Computed values

crystal & system & functional & remark & ionisation energy on the higher-vacuum-level side [eV] & depth of the valence band maximum below the lower of the two surface vacuum levels [eV] & electron affinity of the surface with the higher vacuum level [eV] & electron affinity relative to the lower of the film's two vacuum levels [eV] & calculated electronic band gap (counting any surface states) [eV] \\
\hline
a free-standing (211) film of 5 cation layers cut from antipolar orthorhombic (Pbca) Hf0.5Zr0.5O2 & indexed on a 10.0 × 5.2 × 5.1 Å cell, Hf and Zr in alternate planes, at +3% biaxial strain, bare & one-shot HSE06 on r²SCAN+rVV10 orbitals and geometries & not checked against measurements; it may have no barrier to the lower form; only metastable; the k-mesh can miss a band edge & 7.77 & 7.69 & 2.20 & 2.12 & 5.6 \\